| compound | space group | functional | remark | highest zone-center phonon frequency [cm-1] |
|---|---|---|---|---|
| Pd₄Ti₃ | No. 139 | DFT-PBEsol | without LO-TO splitting | 268 |